Calculated properties

the (EtCp)Rh(COD)/N2O thermal ALD process for Rh on Rh(111) (doses: 10 Pa for 2 s then 100 Pa for 10 s, with 5 s purges, cod: 1,5-cyclooctadiene) was studied in a mean-field microkinetic model on r²SCAN+rVV10//rev-vdW-DF2 (worse than guessing on published processes) (remark: this model missed its lab check; the model has no sink for the precursor's carbon, so any that stays limits growth; the slab's lower magnetic state isn't used; no growth of Rh, with solid C favoured; that may be false, as this functional puts deposition too far uphill), where its net Rh growth per cycle (100 °C) equals 0.00 atoms/nm² and its net Rh growth per cycle (200 °C) equals 0.00 atoms/nm².